Relaxed structures from a DFT study of Hf on Ge's site at the Lomer edge dislocation in Ge (Fd-3m)

They can include metastable forms and reference structures, such as a clean host or a free molecule. Learned potentials proposed many of the starting structures, and made any amorphous part.

The defect in the dipole's cell (Ge559Hf), relaxed in r2SCAN:
560
Lattice="19.962 -20.1924 -2.0262 19.9653 20.1924 1.9898 0 0 16.0607" pbc="T T T"
Ge 20.054 -18.033 -0.017
Ge 22.156 -16.59 -0.02
Ge 18.181 -16.54 -0.013
Ge 20.488 -12.27 -0.018
Ge 24.497 -12.274 -0.023
Ge 16.584 -12.212 -0.014
Ge 12.657 -12.087 -0.012
Ge 26.564 -10.853 -0.024
Ge 10.644 -10.764 -0.01
Ge 14.66 -10.765 -0.013
Ge 18.556 -10.794 -0.016
Ge 22.497 -10.82 -0.021
Ge 8.648 -6.774 -0.008
Ge 12.64 -6.773 -0.012
Ge 16.515 -6.61 -0.014
Ge 20.386 -6.493 -0.019
Ge 24.419 -6.452 -0.025
Ge 28.527 -6.343 -0.013
Ge 32.691 -6.344 -0.014
Ge 10.643 -5.475 -0.01
Ge 6.785 -5.266 -0.008
Ge 14.504 -5.266 -0.012
Ge 18.348 -5.057 -0.017
Ge 22.324 -5.033 -0.021
Ge 26.384 -4.949 -0.031
Ge 30.609 -4.887 -0.046
Ge 34.832 -4.949 -0.039
Ge 9.399 -1.312 -0.01
Ge 11.89 -1.312 -0.01
Ge 5.642 -0.822 -0.004
Ge 15.646 -0.82 -0.015
Ge 1.617 -0.744 -0.001
Ge 19.674 -0.744 -0.016
Ge 23.704 -0.688 -0.018
Ge 37.515 -0.686 -0.034
Ge 27.756 -0.518 -0.023
Ge 33.463 -0.517 -0.03
Ge 30.608 -3.23 1.934
Ge 19.687 -19.443 1.99
Ge 22.335 -15.157 1.988
Ge 18.359 -15.126 1.993
Ge 20.396 -13.695 1.99
Ge 24.424 -13.739 1.985
Ge 16.515 -13.583 1.994
Ge 10.644 -9.428 1.998
Ge 14.66 -9.425 1.994
Ge 18.556 -9.4 1.992
Ge 22.496 -9.368 1.986
Ge 26.558 -9.355 1.987
Ge 30.608 -9.339 1.98
Ge 8.632 -8.104 2
Ge 12.655 -8.103 1.996
Ge 16.584 -7.98 1.994
Ge 20.483 -7.92 1.989
Ge 24.496 -7.919 1.984
Ge 28.568 -7.846 1.994
Ge 10.644 -4.174 1.998
Ge 6.872 -3.905 2
Ge 14.418 -3.905 1.996
Ge 18.166 -3.64 1.99
Ge 22.145 -3.599 1.986
Ge 26.256 -3.492 1.98
Ge 34.962 -3.493 1.973
Ge 8.873 -2.599 1.998
Ge 12.416 -2.601 1.997
Ge 5.196 -2.219 2.003
Ge 16.093 -2.218 1.992
Ge 20.041 -2.153 1.99
Ge 24.058 -2.108 1.986
Ge 37.158 -2.107 1.971
Ge 28.215 -1.956 1.966
Ge 33.002 -1.956 1.959
Ge 8.276 1.971 2.002
Ge 13.014 1.971 1.995
Ge 4.109 2.113 2.006
Ge 17.181 2.114 1.992
Ge 21.2 2.159 1.989
Ge 25.14 2.235 1.995
Ge 36.078 2.236 1.985
Ge 28.839 2.599 1.975
Ge 32.379 2.597 1.974
Ge 10.644 3.24 1.999
Ge 6.305 3.496 2.002
Ge 14.983 3.496 1.996
Ge 19.096 3.603 1.992
Ge 23.071 3.652 1.991
Ge 26.834 3.904 1.981
Ge 34.382 3.904 1.976
Ge 30.609 4.175 1.978
Ge 8.619 7.825 2
Ge 12.673 7.825 1.998
Ge 16.757 7.918 1.995
Ge 20.766 7.923 1.989
Ge 24.669 7.981 1.984
Ge 28.597 8.104 1.982
Ge 10.645 9.331 1.998
Ge 14.688 9.338 1.997
Ge 18.756 9.371 1.992
Ge 22.697 9.4 1.986
Ge 26.593 9.426 1.984
Ge 24.74 13.583 1.984
Ge 16.836 13.74 1.992
Ge 20.867 13.699 1.99
Ge 22.905 15.135 1.987
Ge 18.929 15.159 1.99
Ge 20.049 -18.035 3.997
Ge 22.153 -16.592 3.994
Ge 18.173 -16.547 3.997
Ge 20.489 -12.268 3.997
Ge 24.497 -12.274 3.994
Ge 16.583 -12.212 4.001
Ge 12.656 -12.088 4.003
Ge 26.564 -10.852 3.995
Ge 10.644 -10.764 4.005
Ge 14.659 -10.765 4.002
Ge 18.556 -10.794 4
Ge 22.498 -10.819 3.994
Ge 8.647 -6.774 4.007
Ge 12.641 -6.772 4.003
Ge 16.516 -6.609 4.001
Ge 20.39 -6.492 3.996
Ge 24.423 -6.451 3.991
Ge 28.553 -6.302 3.983
Ge 32.664 -6.303 3.981
Ge 10.643 -5.475 4.005
Ge 6.784 -5.265 4.007
Ge 14.505 -5.266 4.003
Ge 18.351 -5.057 3.998
Ge 22.329 -5.033 3.994
Ge 26.393 -4.953 3.989
Ge 34.823 -4.953 3.982
Ge 30.608 -4.766 3.971
Ge 9.399 -1.312 4.006
Ge 11.89 -1.312 4.005
Ge 5.638 -0.822 4.011
Ge 15.65 -0.821 4
Ge 1.608 -0.746 4.013
Ge 19.681 -0.746 3.998
Ge 23.721 -0.692 3.995
Ge 37.497 -0.69 3.98
Ge 27.825 -0.551 3.986
Ge 33.394 -0.551 3.979
Ge 7.866 0.555 4.009
Ge 13.422 0.555 4.002
Ge 3.764 0.694 4.013
Ge 17.525 0.696 3.999
Ge 21.564 0.75 3.995
Ge 25.594 0.827 3.994
Ge 35.624 0.828 3.982
Ge 29.362 1.313 3.986
Ge 31.855 1.312 3.985
Ge 10.645 4.775 4.007
Ge 6.436 4.958 4.01
Ge 14.855 4.958 4.003
Ge 18.919 5.036 3.999
Ge 22.895 5.065 3.998
Ge 26.749 5.266 3.989
Ge 34.469 5.266 3.984
Ge 30.61 5.475 3.987
Ge 8.593 6.307 4.008
Ge 12.696 6.307 4.005
Ge 16.828 6.453 4.003
Ge 20.857 6.497 3.998
Ge 24.737 6.61 3.991
Ge 28.613 6.773 3.989
Ge 32.606 6.774 3.985
Ge 14.697 10.836 4.009
Ge 18.758 10.824 3.999
Ge 22.698 10.794 3.994
Ge 26.594 10.766 3.991
Ge 24.67 12.212 3.992
Ge 12.687 12.345 4.018
Ge 16.758 12.273 4.001
Ge 20.769 12.272 3.996
Ge 19.109 16.594 3.998
Ge 23.088 16.552 3.995
Ge 21.213 18.039 3.995
Ge 19.687 -19.443 6.004
Ge 22.333 -15.158 6.001
Ge 18.358 -15.127 6.003
Ge 20.395 -13.696 6.002
Ge 24.422 -13.742 5.998
Ge 16.515 -13.583 6.009
Ge 10.644 -9.428 6.013
Ge 14.66 -9.425 6.009
Ge 18.557 -9.399 6.007
Ge 22.497 -9.367 6.001
Ge 26.568 -9.339 5.997
Ge 30.608 -9.331 5.995
Ge 8.631 -8.104 6.015
Ge 12.656 -8.103 6.011
Ge 16.584 -7.98 6.008
Ge 20.484 -7.919 6.004
Ge 24.497 -7.917 5.999
Ge 28.584 -7.818 5.996
Ge 10.644 -4.174 6.013
Ge 6.871 -3.905 6.015
Ge 14.419 -3.905 6.011
Ge 18.168 -3.64 6.005
Ge 22.15 -3.599 6.002
Ge 26.265 -3.492 5.998
Ge 34.953 -3.493 5.991
Ge 30.609 -3.229 5.994
Ge 8.872 -2.599 6.013
Ge 12.416 -2.601 6.013
Ge 5.194 -2.22 6.018
Ge 16.095 -2.218 6.007
Ge 20.044 -2.154 6.005
Ge 24.064 -2.109 6.002
Ge 37.151 -2.109 5.987
Ge 28.232 -1.964 5.998
Ge 32.984 -1.964 5.991
Ge 8.275 1.97 6.017
Ge 13.014 1.97 6.01
Ge 4.107 2.112 6.02
Ge 17.183 2.113 6.006
Ge 21.204 2.157 6.003
Ge 25.153 2.224 6
Ge 36.065 2.225 5.989
Ge 28.836 2.6 5.995
Ge 32.381 2.599 5.995
Ge 10.644 3.238 6.013
Ge 6.304 3.495 6.016
Ge 14.985 3.495 6.01
Ge 19.099 3.601 6.006
Ge 23.078 3.645 6.003
Ge 26.834 3.906 5.997
Ge 34.382 3.906 5.993
Ge 30.609 4.174 5.995
Ge 8.62 7.827 6.015
Ge 12.672 7.827 6.013
Ge 16.757 7.918 6.012
Ge 20.765 7.925 6.004
Ge 24.669 7.98 5.999
Ge 28.598 8.103 5.997
Ge 10.645 9.335 6.015
Ge 14.689 9.339 6.016
Ge 18.755 9.372 6.007
Ge 22.697 9.399 6.001
Ge 26.594 9.426 5.998
Ge 24.738 13.583 5.999
Ge 16.833 13.741 6.008
Ge 20.864 13.701 6.004
Ge 22.902 15.135 6.002
Ge 18.923 15.16 6.005
Ge 20.052 -18.034 8.01
Ge 22.155 -16.591 8.008
Ge 18.18 -16.54 8.009
Ge 20.488 -12.269 8.011
Ge 24.496 -12.274 8.003
Ge 16.584 -12.212 8.016
Ge 12.657 -12.087 8.018
Ge 26.564 -10.853 7.999
Ge 10.643 -10.764 8.02
Ge 14.66 -10.765 8.016
Ge 18.556 -10.794 8.014
Ge 22.496 -10.82 8.008
Ge 8.647 -6.774 8.022
Ge 12.641 -6.773 8.018
Ge 16.516 -6.61 8.016
Ge 20.39 -6.492 8.011
Ge 24.423 -6.451 8.007
Ge 28.553 -6.303 8.009
Ge 32.664 -6.303 8.007
Ge 10.643 -5.475 8.021
Ge 6.784 -5.266 8.022
Ge 14.505 -5.266 8.018
Ge 18.351 -5.057 8.013
Ge 22.33 -5.033 8.011
Ge 26.393 -4.953 8.007
Ge 34.823 -4.953 8
Ge 30.608 -4.766 8.016
Ge 9.399 -1.312 8.021
Ge 11.89 -1.312 8.02
Ge 5.638 -0.822 8.026
Ge 15.65 -0.821 8.015
Ge 1.608 -0.746 8.028
Ge 19.681 -0.746 8.013
Ge 23.72 -0.692 8.01
Ge 37.497 -0.691 7.994
Ge 27.824 -0.551 8.01
Ge 33.394 -0.55 8.003
Ge 7.866 0.555 8.024
Ge 13.422 0.555 8.017
Ge 3.763 0.694 8.027
Ge 17.525 0.695 8.013
Ge 21.564 0.75 8.01
Ge 25.594 0.827 8.007
Ge 35.624 0.828 7.995
Ge 29.362 1.313 8.004
Ge 31.855 1.313 8.004
Ge 10.645 4.775 8.021
Ge 6.436 4.957 8.024
Ge 14.855 4.957 8.017
Ge 18.92 5.034 8.013
Ge 22.894 5.066 8.007
Ge 26.749 5.265 8.006
Ge 34.469 5.266 8.001
Ge 30.609 5.475 8.003
Ge 8.593 6.307 8.022
Ge 12.696 6.307 8.02
Ge 16.83 6.449 8.016
Ge 20.857 6.497 8.01
Ge 24.737 6.609 8.007
Ge 28.612 6.773 8.004
Ge 32.605 6.774 8
Ge 18.757 10.824 8.014
Ge 22.697 10.794 8.008
Ge 26.594 10.766 8.006
Ge 14.686 10.853 8.018
Ge 24.669 12.213 8.006
Ge 16.756 12.275 8.016
Ge 20.768 12.273 8.011
Ge 12.669 12.374 8.02
Ge 19.104 16.594 8.013
Ge 23.086 16.552 8.01
Ge 21.209 18.038 8.01
Ge 19.697 -19.44 10.019
Ge 22.334 -15.157 10.016
Ge 18.359 -15.127 10.02
Ge 20.395 -13.696 10.018
Ge 24.423 -13.74 10.012
Ge 16.516 -13.582 10.024
Ge 10.644 -9.428 10.028
Ge 14.659 -9.426 10.024
Ge 18.556 -9.4 10.022
Ge 22.495 -9.369 10.016
Ge 26.558 -9.355 10.007
Ge 30.608 -9.339 10.01
Ge 8.631 -8.104 10.03
Ge 12.655 -8.103 10.026
Ge 16.583 -7.98 10.023
Ge 20.483 -7.92 10.019
Ge 24.495 -7.919 10.014
Ge 28.567 -7.846 9.999
Ge 10.644 -4.174 10.028
Ge 6.872 -3.905 10.03
Ge 14.418 -3.905 10.026
Ge 18.166 -3.64 10.02
Ge 22.145 -3.599 10.018
Ge 26.256 -3.493 10.016
Ge 34.962 -3.493 10.009
Ge 8.873 -2.599 10.028
Ge 12.416 -2.601 10.028
Ge 5.195 -2.219 10.034
Ge 16.093 -2.218 10.023
Ge 20.041 -2.153 10.02
Ge 24.058 -2.108 10.018
Ge 37.158 -2.108 10.003
Ge 28.215 -1.956 10.029
Ge 33.002 -1.955 10.022
Ge 8.276 1.971 10.031
Ge 13.013 1.97 10.024
Ge 4.109 2.113 10.034
Ge 17.181 2.113 10.02
Ge 21.2 2.158 10.017
Ge 25.14 2.235 10.005
Ge 36.077 2.235 9.994
Ge 28.838 2.599 10.015
Ge 32.379 2.597 10.015
Ge 10.644 3.239 10.028
Ge 6.305 3.495 10.031
Ge 14.983 3.495 10.025
Ge 19.097 3.601 10.021
Ge 23.071 3.651 10.013
Ge 26.834 3.904 10.013
Ge 34.382 3.904 10.008
Ge 30.609 4.175 10.011
Ge 8.62 7.827 10.028
Ge 12.672 7.827 10.026
Ge 16.757 7.918 10.021
Ge 20.766 7.923 10.018
Ge 24.669 7.981 10.014
Ge 28.597 8.104 10.011
Ge 10.645 9.335 10.027
Ge 14.688 9.34 10.02
Ge 18.755 9.372 10.021
Ge 22.696 9.4 10.015
Ge 26.593 9.426 10.013
Ge 24.738 13.583 10.014
Ge 16.832 13.741 10.024
Ge 20.863 13.701 10.019
Ge 22.902 15.134 10.017
Ge 18.923 15.16 10.021
Ge 30.611 -3.229 10.052
Ge 20.054 -18.032 12.027
Ge 22.157 -16.59 12.024
Ge 18.181 -16.541 12.028
Ge 20.488 -12.27 12.027
Ge 24.496 -12.274 12.021
Ge 16.584 -12.212 12.031
Ge 12.657 -12.088 12.033
Ge 26.564 -10.854 12.018
Ge 10.643 -10.764 12.035
Ge 14.66 -10.765 12.032
Ge 18.556 -10.794 12.03
Ge 22.496 -10.821 12.023
Ge 8.648 -6.774 12.037
Ge 12.64 -6.773 12.034
Ge 16.514 -6.61 12.031
Ge 20.386 -6.494 12.025
Ge 24.419 -6.452 12.023
Ge 28.528 -6.342 12.005
Ge 32.689 -6.342 12.004
Ge 10.643 -5.475 12.036
Ge 6.785 -5.266 12.038
Ge 14.504 -5.266 12.033
Ge 18.348 -5.057 12.029
Ge 22.324 -5.034 12.025
Ge 26.383 -4.949 12.028
Ge 30.608 -4.881 12.034
Ge 34.832 -4.95 12.021
Ge 9.399 -1.312 12.036
Ge 11.89 -1.313 12.035
Ge 5.642 -0.822 12.041
Ge 15.646 -0.821 12.03
Ge 1.616 -0.744 12.042
Ge 19.673 -0.744 12.027
Ge 23.704 -0.688 12.023
Ge 37.514 -0.686 12.007
Ge 27.755 -0.518 12.018
Ge 33.462 -0.517 12.012
Ge 7.868 0.555 12.039
Ge 13.42 0.556 12.032
Ge 3.768 0.695 12.043
Ge 17.52 0.696 12.028
Ge 21.555 0.751 12.025
Ge 25.561 0.851 12.012
Ge 35.658 0.852 12.001
Ge 29.355 1.302 12.023
Ge 31.861 1.301 12.022
Ge 10.645 4.775 12.035
Ge 6.436 4.958 12.038
Ge 14.854 4.957 12.032
Ge 18.918 5.036 12.027
Ge 22.895 5.064 12.023
Ge 26.748 5.267 12.02
Ge 34.47 5.266 12.015
Ge 30.61 5.478 12.017
Ge 8.593 6.307 12.036
Ge 12.696 6.307 12.034
Ge 16.827 6.453 12.03
Ge 20.857 6.497 12.026
Ge 24.735 6.61 12.021
Ge 28.611 6.774 12.019
Ge 32.607 6.775 12.015
Ge 14.696 10.837 12.028
Ge 18.758 10.823 12.03
Ge 22.698 10.794 12.023
Ge 26.594 10.765 12.021
Ge 24.67 12.212 12.021
Ge 12.685 12.346 12.023
Ge 16.757 12.273 12.031
Ge 20.769 12.272 12.026
Ge 19.109 16.594 12.029
Ge 23.088 16.552 12.025
Ge 21.213 18.039 12.025
Ge 19.698 -19.44 14.036
Ge 22.335 -15.157 14.033
Ge 18.359 -15.127 14.037
Ge 20.396 -13.696 14.034
Ge 24.424 -13.74 14.029
Ge 16.516 -13.582 14.039
Ge 10.644 -9.428 14.043
Ge 14.66 -9.426 14.04
Ge 18.556 -9.4 14.037
Ge 22.495 -9.369 14.031
Ge 26.56 -9.353 14.027
Ge 30.608 -9.341 14.025
Ge 8.632 -8.104 14.045
Ge 12.655 -8.103 14.041
Ge 16.584 -7.98 14.039
Ge 20.483 -7.92 14.034
Ge 24.495 -7.921 14.03
Ge 28.572 -7.843 14.026
Ge 10.644 -4.174 14.043
Ge 6.874 -3.905 14.045
Ge 14.416 -3.905 14.041
Ge 18.158 -3.64 14.035
Ge 22.122 -3.601 14.032
Ge 26.202 -3.471 14.029
Ge 35.015 -3.47 14.021
Hf 30.609 -3.12 14.028
Ge 8.874 -2.599 14.043
Ge 12.415 -2.601 14.043
Ge 5.2 -2.219 14.049
Ge 16.089 -2.218 14.038
Ge 20.028 -2.152 14.036
Ge 24.022 -2.109 14.033
Ge 37.195 -2.108 14.017
Ge 28.126 -1.912 14.029
Ge 33.092 -1.911 14.021
Ge 8.277 1.971 14.046
Ge 13.013 1.971 14.04
Ge 17.18 2.114 14.036
Ge 21.199 2.16 14.033
Ge 25.14 2.236 14.031
Ge 36.078 2.237 14.019
Ge 28.84 2.603 14.026
Ge 32.378 2.601 14.025
Ge 10.644 3.24 14.043
Ge 6.306 3.496 14.046
Ge 14.983 3.496 14.04
Ge 19.095 3.603 14.036
Ge 23.071 3.651 14.033
Ge 26.833 3.905 14.027
Ge 34.383 3.905 14.023
Ge 30.609 4.178 14.025
Ge 8.619 7.825 14.044
Ge 12.672 7.825 14.042
Ge 16.757 7.918 14.038
Ge 20.766 7.923 14.034
Ge 24.668 7.981 14.029
Ge 28.597 8.104 14.027
Ge 10.645 9.331 14.043
Ge 14.688 9.339 14.039
Ge 18.756 9.371 14.037
Ge 22.696 9.4 14.031
Ge 26.593 9.426 14.029
Ge 24.74 13.583 14.029
Ge 16.836 13.74 14.041
Ge 20.867 13.699 14.034
Ge 22.905 15.135 14.033
Ge 18.929 15.16 14.036
Ge 4.11 2.114 14.05
Ge 13.42 0.556 16.048
Ge 17.52 0.697 16.044
Ge 21.555 0.752 16.041
Ge 25.561 0.85 16.049
Ge 35.658 0.852 16.038
Ge 29.356 1.301 16.028
Ge 31.862 1.301 16.028
Ge 14.855 4.957 16.048
Ge 18.919 5.036 16.044
Ge 22.895 5.065 16.041
Ge 26.748 5.266 16.035
Ge 34.47 5.266 16.03
Ge 30.61 5.478 16.033
Ge 16.828 6.452 16.047
Ge 20.857 6.497 16.043
Ge 24.736 6.61 16.037
Ge 28.611 6.774 16.035
Ge 32.607 6.775 16.031
Ge 14.694 10.839 16.049
Ge 18.759 10.822 16.045
Ge 22.698 10.794 16.039
Ge 26.594 10.765 16.036
Ge 24.67 12.213 16.037
Ge 16.758 12.271 16.046
Ge 20.769 12.273 16.042
Ge 19.133 16.592 16.044
Ge 23.096 16.552 16.041
Ge 21.226 18.04 16.041
Ge 7.868 0.555 16.055
Ge 3.768 0.696 16.058
Ge 10.645 4.775 16.051
Ge 6.436 4.958 16.054
Ge 8.593 6.307 16.052
Ge 12.696 6.307 16.05
Ge 12.68 12.349 16.05
